When NH2 adsorbed on 4H-SiC(0001) with monolayer H termination of the top Si atoms (coverage 1.02 per nm², intact) is calculated with rev-vdW-DF2//r²SCAN+rVV10 (remark: not checked against measurements; at best metastable, as a reacted form is lower in r2SCAN+rVV10), the E_slab+ads − E_slab − E_ads,free is -0.14 eV. When trisilylamine adsorbed on bare TiN(100) (coverage 0.86 per nm², intact) is calculated with rev-vdW-DF2 (remark: the same calculation in r2SCAN+rVV10 missed its lab check; at best metastable, as a reacted form is lower in r2SCAN+rVV10), the E_slab+ads − E_slab − E_ads,free is -1.57 eV. We ran RPBE-D3//r²SCAN+rVV10 on TiF4 adsorbed on bare monoclinic ZrO2(-111) (coverage 0.75 per nm², intact) (remark: not checked against measurements) and found that its E_slab+ads − E_slab − E_ads,free is -1.70 eV. When MoOCl4 adsorbed on amorphous SiO2 (F: 4.1 nm⁻²) (coverage 0.69 per nm², intact) is calculated with r²SCAN+rVV10 (remark: not checked against measurements; one small patch, and a learned potential made the glass; the surface is metastable, as it has a lower form; at best metastable, as a reacted form is lower in r2SCAN+rVV10), the E_slab+ads − E_slab − E_ads,free is -0.70 eV. We ran vdW-DF2 on SiF3 adsorbed on the clean Cu(111) surface (coverage 1.14 per nm², intact) (remark: the same calculation in r2SCAN+rVV10 missed its lab check) and found that its E_slab+ads − E_slab − E_ads,free is -1.90 eV. When NbCl5 adsorbed on fluorinated α-Al2O3(0001), with 15.3 bridging F per nm² (coverage 0.73 per nm², intact) is calculated with rev-vdW-DF2//r²SCAN+rVV10 (remark: not checked against measurements), the E_slab+ads − E_slab − E_ads,free is -0.31 eV. When imidazole adsorbed on Si(100)-(2×1), with one H on each dimer atom (coverage 0.85 per nm², intact) is calculated with HSE06-D3//r²SCAN+rVV10 (remark: not checked against measurements), the E_slab+ads − E_slab − E_ads,free is -0.36 eV. We ran r²SCAN+rVV10//rev-vdW-DF2 on MoCl5(ads) on Si-terminated MoSi2(112), tetragonal phase (remark: the same calculation in rev-vdW-DF2 missed its lab check; some starts fell apart, so it may be short-lived) and found that its chemisorption or physisorption energy (negative if bound) is -3.75 eV and its formation energy with Mo(s), HCl(g) and H2(g) as reference states is -4.52 eV. When cyclo[CH2CH2CH2CHCH] adsorbed on Ru(10-11) is calculated with rev-vdW-DF2 (remark: this method missed its lab check), the chemisorption or physisorption energy (negative if bound) is -1.79 eV and the energy of formation from CH4(g) and H2(g) is 3.02 eV. We ran optB88-vdW//rev-vdW-DF2 on CH3CH2CH2CH3 adsorbed on Al/Ni-terminated NiAl(110) (remark: the same calculation in rev-vdW-DF2 missed its lab check) and found that its chemisorption or physisorption energy (negative if bound) is -0.45 eV and its energy of formation from CH4(g) and H2(g) is 1.51 eV. We ran rev-vdW-DF2 on CH2CHCHCO(ads) on Rh(211) (remark: this method missed its lab check) and found that its chemisorption or physisorption energy (negative if bound) is -3.17 eV and its formation energy w.r.t. CH4(g) + H2O(g) + H2(g) is 3.25 eV. We ran RPA+rSE@PBEsol//r²SCAN+rVV10 on SiMe3Cl adsorbed on Si0.5Ge0.5(100)-(2×1), with one H on each dimer atom (coverage 0.82 per nm², intact) (remark: not checked against measurements; one random arrangement of the alloy) and found that its E_slab+ads − E_slab − E_ads,free is -0.33 eV.